{"compound": "TiN (titanium(III) nitride)", "system": "Ba-for-Ti substitution (Ba_Ti), 1 in 27", "method": "r2SCAN", "remark": "doubtful", "substitution energy [eV]": 8.82}
{"compound": "Zr4C3O", "space_group": "Cmmm, No. 65", "system": "F-for-O substitution (F_O), 1 in 4", "method": "SevenNet-0 (machine-learned potential)", "substitution energy [eV]": 1.24}